PBE gives PdNi3 (R-3m) (spins ferromagnetic) a calculated band gap of 0.00 eV.